First-principles data

[PBEsol on HSE06 geometries] MgO in Fm-3m, vacancy of Mg next to a vacancy of Mg, charge -2, spin 1, about D2h symmetry, nucleus: Mg with 6 O at 2.01 to 2.16 Å, 2.04 Å from the atom with the most spin, mean of 4 alike (remark: the isotropic part lacks core polarization): isotropic part of the ²⁵Mg hyperfine tensor = 1.23 MHz, ²⁵Mg axial hyperfine parameter b (A∥ = a + 2b) = -0.25 MHz